First-principles data

Crystal & Case & Functional & Remark & Result \\
\hline
O vacancy near the amorphous La2O3/amorphous HfO2 interface & 1.2 Å from interface 1 in a-La2O3, coordinated by 1 Hf and 3 La, EF at the a-La2O3 VBM, chemical potential referenced to O2 molecules & r2SCAN & one site in one model; includes a wider rearrangement of the stack; not converged with the cell's size; a lower structure may be missing; not checked against measurements & E_f (q = +2) 1.18 eV \\
NH2 adsorbed on Al-terminated Ni2Al3(10-11) & - & optB88-vdW//rev-vdW-DF2 & the same calculation in rev-vdW-DF2 missed its lab check & formation energy referenced to gas-phase NH3 and H2 -1.70 eV \\
CH2 adsorbed on Ru/Si-terminated CsCl-type RuSi(110) precovered with 8.2 CH3 per nm² & cell cross-section 0.97 nm^2 & r2SCAN+rVV10//rev-vdW-DF2 & the same calculation in rev-vdW-DF2 missed its lab check on clean surfaces; the surface itself rearranges & formation energy referenced to gas-phase CH4 and H2 1.47 eV; ΔΔE_ads vs. clean surface (positive = weaker binding) 0.17 eV \\
interstitial O in amorphous In-Zn oxide (In:Zn = 2:1) & at a site where it rests at charge 0 as a peroxide ion, with O bonded to In at 2.16 Å, In at 2.36 Å, In at 2.43 Å, In at 2.57 Å, and O bonded to In at 2.20 Å, In at 2.31 Å, Fermi level at the conduction band minimum, against ½O2 & HSE06 (relaxed in HSE06) & a learned potential made the glass; not checked against measurements, and a related check on crystals missed; one site in one model; includes a lasting rearrangement of the glass & E_f (q = 0) 0.92 eV \\
Al-site Zn near the a-Al2O3/a-InGaZnO4 interface & 4.9 Å into the amorphous Al2O3 from interface 2, at a site bonded to 5 O, Fermi level at the VBM of amorphous InGaZnO4, against hcp Zn and fcc Al & r2SCAN & one site in one model; not checked against measurements & E_f (q = 0) 5.90 eV; E_f (q = -1) 6.36 eV \\
Cl_i in amorphous InGaZnO4 with a low mass density of 5.53 g/cm³ & site where it sits as a chloride ion in charge state -1, Cl bonded to two Zn atoms at 2.23 and 2.44 Å, EF at the CBM, relative to ½Cl2 & r2SCAN & a learned potential made the glass; not checked against measurements; one site in one model & E_f (q = -1) -1.62 eV \\
vacant Ge site near the interface between a SiO2 layer and the underlying Si0.75Ge0.25(110) held at the in-plane lattice constant of Si & interface 1, 8.7 Å into the Si0.75Ge0.25, site coordinated by 2 Ge and 2 Si, Fermi level at the valence-band maximum of Si0.75Ge0.25, relative to Ge & HISS & one site in one model; not checked against measurements & E_f (q = +2) 4.31 eV; E_f (q = +1) 4.14 eV; E_f (q = 0) 4.22 eV; E_f (q = -1) 4.89 eV; E_f (q = -2) 6.08 eV; E_f (q = -3) 7.54 eV \\
atomic H adsorbed on Al/Rh-terminated RhAl(110) precovered with 2.0 Al(CH3) per nm² & 1.01 nm² cell & rev-vdW-DF2 & this method missed its lab check on clean surfaces & H2(g)-referenced formation energy -0.49 eV; ΔΔE_ads vs. clean surface (positive = weaker binding) 0.01 eV \\